Cu3Au-type VIr3, at a pressure of 9 GPa by rVV10 (remark: without LO-TO splitting) → ω_max(Γ) 187 cm^-1
Nb [No. 70], at a pressure of 9 GPa by optB88-vdW → theoretical E_g 0.00 eV [experiment: Nb (Im-3m) at ambient pressure: band gap 0 eV (a metal, no gap)]
LiAgGa2S4 [No. 82] by WC → theoretical E_g 1.93 eV
zinc-blende AlP [F-43m], +2.4% uniaxial strain along [111] by r2SCAN+D3(BJ)-ATM → lowest zone-center optical phonon frequency (negative if imaginary) 430.6 cm^-1, average ε_∞ 7.345, long-wavelength index of refraction (isotropic average) 2.710, optical birefringence (extraordinary minus ordinary) 0.032 [experiment: unstrained AlP (F-43m): electronic permittivity 7.54; unstrained AlP (zincblende, F-43m): refractive index 3 (298 K)]
Ga4N2PAs [No. 156] by DFT-r2SCAN → unit-cell parameter a 3.554 Å, c-axis length 11.76 Å, density ρ 5.330 g/cm3, average distance from each atom to its closest neighbor 2.104 Å
Y2Au2Zn [Cmmm] by PET-MAD-S 1.6 (machine-learned potential) (remark: without LO-TO splitting) → ω_max(Γ) 186 cm^-1
Si3GeS6Se2 [No. 1] by DFT (LDA) → conduction-band effective mass 0.94 m0
NbVC [No. 11] by DFT-PBEsol → average volume per atom 12.3 Å3/atom
ScPtPd2 [No. 123] by DFT-r2SCAN → electronic DOS in a window of about ±0.2 eV centered on the Fermi energy 0.672 states/eV per atom, mean magnitude of the group velocity on the Fermi surface 3.932 10⁵ m/s
LuAgSSe [No. 166] by DFT-HSE06 → ΔH_f -1.37 eV per atom
TaMo2 [No. 65] by DFT-r2SCAN → density ρ 12.66 g/cm3, average distance from each atom to its closest neighbor 2.747 Å, unit-cell parameter a 4.528 Å, b 13.54 Å, c-axis length 3.190 Å, average distance from the Ta site to its 8 nearest neighbors 2.775 Å
Sr4Sn2TeSe5 [No. 12] by r2SCANh → theoretical E_g 2.00 eV